Simulation summary

When Li₂MnTe₄U (space group P2/m, monoclinic) is calculated with r2SCAN+rVV10, the theoretical VBM-to-CBM gap of the insulating spin channel is 1.64 eV. We ran r2SCAN on Ca2RhPd3Ga4 (space group P-4m2) and found that its Fermi-level DOS projected onto Ca 3d orbitals (per eV per Ca atom) is 0.31, its Fermi-level DOS projected onto Rh 4d orbitals (per eV per Rh atom) is 0.29, its Fermi-level DOS projected onto Pd 4d orbitals (per eV per Pd atom) is 0.17, its Fermi-level DOS projected onto Ga 4s orbitals (per eV per Ga atom) is 0.058 and its Fermi-level DOS projected onto Ga 4p orbitals (per eV per Ga atom) is 0.46. We ran r2SCAN on La3MgIr (space group P-1) and found that its main component Vzz of the EFG tensor at Mg is -0.29 ×10²¹ V/m², its electric field gradient asymmetry η at the magnesium nucleus is 0.77, its absolute value of the nuclear quadrupole coupling constant of magnesium is 1.38 MHz and its frequency of the uppermost Mg NQR line is 0.379 MHz. We ran r2SCAN on InMnPtRh (space group I4̄m2, tetragonal) and found that its DOS at EF is 0.17 per eV per atom.